formula & symmetry & method & formation energy from the elements [eV/atom] \\
\hline
Ni4GeSi3 & R3 & PET-OMat-S (machine-learned potential) & -0.32 \\